Computed values

The (Mg_Zr + C_O) complex in monoclinic zirconia (most stable configuration of each charge state) was studied in r2SCAN (remark: the supercell may bias an open shell's anisotropy; not checked against measurements), where its lowest principal value of the elastic dipole (positive if it expands the crystal) (charge 0) equals -4.8 eV, its middle principal value of the elastic dipole (positive if it expands the crystal) (charge 0) equals 1.1 eV and its highest principal value of the elastic dipole (positive if it expands the crystal) (charge 0) equals 7.3 eV.
Within HISS, a single oxygen vacancy with an added NH unit near the amorphous SiO2/amorphous InGaZnO4 heterointerface (depth in a-SiO2 = 5.6 Å, relative to interface 1) (remark: one site in one model; a lower state of another sort isn't counted; not checked against measurements) is found to have a binding energy (positive if bound) relative to a free NH radical (charge +2 before and after) of 1.30 eV, a binding energy (positive if bound) relative to a free NH radical (Fermi level at the VBM of amorphous InGaZnO4) of 1.30 eV, a binding energy (positive if bound) relative to a free NH radical (Fermi level at mid-gap of amorphous InGaZnO4) of 2.02 eV and a binding energy (positive if bound) relative to a free NH radical (Fermi level at the CBM of amorphous InGaZnO4) of 5.37 eV.
Within r2SCAN+rVV10, the band of the O-H stretch of hydrogen-bonded OH bonded to Si (one mode per cell) at the reacting site after the step O-H* + Hf(MeCp)2Me(OMe) → O-Hf(MeCp)2Me* + MeOH on α-cristobalite SiO2(101) with 4.9 single silanols per nm² (1.6 nm² cell) (remark: the product may have lower forms) is found to have a mean length of the stretching bonds of 0.971 Å, a Cartesian force constant between the bond's two atoms (along the bond) of 44.2 eV/Å² and a hydrogen-bond length from H to C of 2.19 Å.
the reaction Ti(N(CH3)2)2Cl2* → Ti(N(CH3)2)Cl2* + N(CH3)2* on Si-terminated C54-TiSi2(111) precovered with 5.1 I per nm² (1.36 nm² of surface per periodic cell) was studied in harmonic transition-state theory on r2SCAN+rVV10//rev-vdW-DF2 (remark: the same calculation in rev-vdW-DF2 missed its lab check on clean surfaces' barriers; the surface itself rearranges; only an estimate, as no saddle converged; may be too fast, as any rise to the separated fragments isn't counted), where its log10 of the forward rate constant in s⁻¹ (200 °C) equals 1.6, its log10 of the forward rate constant in s⁻¹ (300 °C) equals 3.2 and its log10 of the forward rate constant in s⁻¹ (400 °C) equals 4.3.
Within r2SCAN+rVV10 on r2SCAN geometries, interstitial W in amorphous GeS2 (charge q = +1, E_F − E_VBM = E_g/2, mean of the per-cell minimum-energy sites) (remark: not checked against measurements; a learned potential made the glass; charge or spin leaves the guest in some cells; the guest binds to a flaw of the glass in some cells; an electronic state is unsure) is found to have a solution energy (against bulk W) of -0.33 eV and a solution energy (against a free W atom) of -8.69 eV.
dissociation of adsorbed Si3H8 into SiH3SiH2SiH2* and H* on Si-terminated MoSi2(112) (tetragonal phase) bearing 9.7 CO per nm² (1.24 nm² of surface per periodic cell) was studied in harmonic transition-state theory on RPBE//rev-vdW-DF2 (remark: the surface itself rearranges; the layer rearranges into a lower form than its reference; the layer has a lower arrangement that the search missed; counts from the reactant's rearranged layer; the top may be too high, as its layer is in a higher form than the reactant's; may include a further rebuilding of the surface; the reactant is unbound in this method, so this means little), where its log10 of the forward rate constant in s⁻¹ (200 °C) equals -6.3, its log10 of the forward rate constant in s⁻¹ (300 °C) equals -3.0 and its log10 of the forward rate constant in s⁻¹ (400 °C) equals -0.7.
Within r2SCAN, one impact of a neutral 25 eV H atom on bare a-Al2O3 surface (incident along the normal, aimed at a point 0.1 Å from the highest Al atom, on a line that passes 0.10 Å from Al 0.5 Å below the top and 1.69 Å from O at the top, slab at 0 K, at the moment of the greatest force on the projectile) (remark: not checked against measurements; one trajectory, not a mean; a learned potential made the glass) is found to have a potential energy (relative to the slab at rest and the projectile far away) of 23.83 eV.
Within optB86b-vdW on r2SCAN geometries, Sc migration by the vacancy mechanism in Ru2Al3 (space group I4/mmm) (on Al's site, paired with a vacancy of Al) (remark: not checked against measurements) is found to have a solute-vacancy binding energy (positive if they attract) of 0.05 eV.
Within optB86b-vdW on r2SCAN geometries, an Y_Si center in rhodium silicide (space group Pnma) (element-rich limits at μ_i = μ_i(pure element) or where a vacancy formation energy reaches zero, other compounds neglected) (remark: not checked against measurements) is found to have a solution energy (Rh-rich, Y from bulk Y) of 0.15 eV and a solution energy (Si-rich, Y from bulk Y) of 1.72 eV.
Within PBEsol ΔSCF on r2SCAN+rVV10 geometries, an O atom (bonded to H and O, and to W of the surface) of intact adsorbed H2O2 on bare (110)-oriented tungsten surface (areal coverage of 0.88 per square nanometer) (remark: not checked against measurements; at best metastable, as a reacted form is lower) is found to have a core-level O 1s binding-energy shift (relative to O bonded to H and O in gaseous H2O2, after adding the adsorbate-free surface's work function) of -2.93 eV.
the aqueous cleavage of the Si-Si bond of SiH(OSiH3)(SiH3)-SiH3 (a cluster model of silicon's native oxide) by HF2⁻ with NH4⁺ (3 extra explicit H2O, [preassociated etchant] = 1 M, associative mechanism) was studied in ωB97M-V/SMD//B3LYP-D4 (remark: this method missed its lab check; the change with temperature is unreliable; B3LYP-D4 and ωB97M-V disagree, so the saddle may be misplaced), where its Gibbs energy barrier at 80 °C (largest rise from the reactants or any minimum reached first) equals 90.0 kJ/mol and its log10 of the Eyring rate per bond in s⁻¹ (80 °C, 1 mol/L of preassociated etchant) equals -0.4.
the reaction Ir(CH2CHCH2)* → Ir* + CH2CHCH2* on Si-terminated IrSi(011) (axes b < a < c) precovered with 15.3 Si per nm² (1.57 nm² cell) was studied in harmonic transition-state theory on r2SCAN+rVV10//rev-vdW-DF2 (remark: the same calculation in rev-vdW-DF2 missed its lab check on clean surfaces' barriers; the surface itself rearranges; an adsorbed state may be short-lived; the layer is metastable; no saddle was found on the path), where its log10 of the forward rate constant in s⁻¹ (200 °C) equals 6.9, its log10 of the forward rate constant in s⁻¹ (300 °C) equals 8.3, its log10 of the forward rate constant in s⁻¹ (400 °C) equals 9.3 and its log10 of the backward rate constant in s⁻¹ (300 °C, per site at unit coverages) equals 11.8.
The (Sc_Ti + Na_Sr) complex in tetragonal strontium titanate (space group I4/mcm) (charge -1, spin 1/2, about C1 symmetry, nucleus: Ti with 6 O at 1.86 to 2.07 Å, 2.05 Å from the atom with the most spin) was studied in HSE06 (remark: this charge is never the stable one; some of the distortion may be the host's own), where its isotropic ⁴⁷Ti hyperfine coupling a equals 3.56 MHz, its axial ⁴⁷Ti hyperfine coupling b (A∥ = a + 2b) equals -0.21 MHz, its quadrupole coupling eQVzz/h of ⁴⁷Ti equals -30.1 MHz, its field-gradient asymmetry η equals 0.32, its net spin on the atom (in its Voronoi cell) equals -0.030 electrons and its net s spin on the atom (in its PAW sphere) equals -0.002 electrons.
A Mn_Al center in wurtzite aluminum nitride (space group P6_3mc) (charge +2, spin 1, about C3v symmetry, nucleus: Al with 4 N at 1.89 Å, 5.02 Å from the atom with the most spin) was studied in HSE06 (remark: the isotropic part lacks core polarization), where its isotropic ²⁷Al hyperfine coupling a equals -0.64 MHz and its axial ²⁷Al hyperfine coupling b (A∥ = a + 2b) equals 0.15 MHz.
Within harmonic transition-state theory on RPBE//rev-vdW-DF2, the reaction Rh(hfac)(CO)2* → Rh(CO)2* + hfac* on Rh(100) (hfac: hexafluoroacetylacetonate) (remark: the saddle has no imaginary mode on a rigid slab; the barrier may be too low, as DFT didn't follow the whole path) is found to have a log10 of the forward rate constant in s⁻¹ (200 °C) of 4.2, a log10 of the forward rate constant in s⁻¹ (300 °C) of 5.8, a log10 of the forward rate constant in s⁻¹ (400 °C) of 7.0, a log10 of the backward rate constant in s⁻¹ (300 °C, per site at unit coverages) of 3.5 and a log10 of the reaction probability per collision from the gas (300 °C) of -1.6.
A Ga atom (bonded to 4 O; 3.54 Å from the defect) at interstitial H (charge +1; as a hydroxyl; nearest metals Ga at 2.6 Å, In at 2.7 Å, In at 2.7 Å, Ga at 3.0 Å and Zn at 3.4 Å) in non-crystalline InGaZnO4 was studied in r2SCAN (remark: not checked against measurements; a learned potential made the glass; includes a lasting rearrangement of the glass; without the cell's charged background, about 0.2 eV higher per unit of positive charge; with the core hole its sign may differ), where its initial-state Ga 1s binding-energy shift (relative to its element's mean in the defect-free film) equals -0.06 eV and its initial-state Ga 1s binding-energy shift (relative to the same atom without the defect) equals -0.04 eV.
An ordered substitutional alloy with W occupying 1/16 of the Ru sites in ruthenium (space group P6_3/mmc) (neutral Ru15W supercell, space group P-6m2, uniaxial tension along [0001], all other stress components relaxed) was studied in RPBE, where its true tensile stress (at 11.9% tensile strain) equals 40.9 GPa, its true tensile stress (at 12.5% tensile strain) equals 39.5 GPa, its true tensile stress (at 12.8% tensile strain) equals 39.0 GPa, its true tensile stress (at 13.1% tensile strain) equals 38.7 GPa, its true tensile stress (at 13.4% tensile strain) equals 38.3 GPa and its true tensile stress (at 13.8% tensile strain) equals 38.0 GPa.
Within HSE06 on r2SCAN+rVV10 geometries, (Be, Zr) co-doped layered hexagonal AlN with 8.33% Be and 8.33% Zr on the cation sites, layers held flat (cell and ions relaxed to zero stress, single Al40Be4Zr4N48 SQS cell) (remark: this method missed its lab check) is found to have a calculated band gap (counting any defect levels) of 3.05 eV.
the dissociation of CH3CCHC* into CH2CCHC* and H* on the Si-terminated HfSi(210) surface (lattice parameters b < c < a) was studied in RPBE//rev-vdW-DF2 (remark: not checked against measurements), where its reaction energy (each species adsorbed separately) equals 0.41 eV.
Within HSE06, V_Si near the Al2O3/Si(001) interface (0.2 Å into the Si from interface 1, the upper (001) face of Si against Al2O3, at a site bonded to 2 O + 2 Si) (remark: one site in one model; shallow levels aren't counted; includes a wider rearrangement of the stack; its rebonding leaves an atom further out short of a bond) is found to have a stable charge across the gap of Si of 0.00 e.
Within PBE0-D3(BJ)/SMD//B3LYP-D4, the aqueous oxidation of the Ge-Ge bond of GeH-Ge at a corner of a ten-atom cage cut from germanium and capped with H, as on a (111) face (a cluster model of germanium) by HO2⁻ (3 additional explicit water molecules, 1 M etchant, stepwise oxidation) (remark: this method missed its lab check; no saddle was found, so a constrained structure stands in for it; in ωB97M-V/SMD it lies below a neighboring minimum, so is no barrier from that side) is found to have a Gibbs energy of the first transition state relative to the separated reactants (Ge-O forms, 25 °C) of 100.2 kJ/mol.
An In atom (bonded to 4 O; 3.60 Å from the defect) at interstitial H (charge -1; as H on metal; nearest metals Ga at 1.6 Å, Ga at 1.8 Å, Ga at 2.8 Å, In at 3.0 Å and Ga at 3.2 Å) in amorphous 1:2:1 indium-gallium-zinc oxide was studied in LAK on r2SCAN geometries (remark: such values missed their lab check, which had only other elements; a learned potential made the glass; usually not the lowest form at this charge), where its quadrupole coupling C_Q of ¹¹⁵In equals -210 MHz.
An Al_B center in h-boron nitride (space group P6_3/mmc) (M_tot = 1 μ_B at q = -1, M_tot = 0 μ_B at q = -2) was studied in r2SCAN (remark: one charge is never the lowest (negative U)), where its mass-weighted displacement ΔQ between the charge states (-1/-2) equals 2.04 amu^½ Å and its largest displacement of an atom between the charge states (-1/-2) equals 0.20 Å.
Within LAK on r2SCAN geometries, an In atom (with a share of the trapped electrons; neighbours O at 2.09, 2.14, 2.14 and 2.28 Å; nearest metal In at 3.08 Å; 1.81 Å from the defect) at an O vacancy with one H 3.8 Å away (charge -1; as H on metal; the missing O was bonded to 3 In; the metals nearest to the vacant site are In at 1.8 Å, In at 1.9 Å, In at 2.2 Å, In at 3.5 Å and In at 3.5 Å) in non-crystalline In2O3 (remark: such values missed their lab check, which had only other elements; a learned potential made the glass; it may ionize in a larger cell; metals trap two of the electrons, and in HSE06 such forms are almost never as stable as charge +1) is found to have a quadrupole coupling C_Q of ¹¹⁵In of -212 MHz and a field-gradient asymmetry η of 0.81.